DFT results

Crystal; System; Theory; Remark; Number of the slab's bonds left broken between the atoms that remain, after relaxing
bare Si(100)-p(2×2) surface with asymmetric dimers; one impact of a neutral 25 eV Ne atom, normal incidence, impact parameter 1.79 Å to a topmost Si and 0.84 Å to a second Si 1.4 Å below the top, T = 0 K; r2SCAN molecular dynamics; "not checked against measurements; one trajectory, not a mean"; 0.00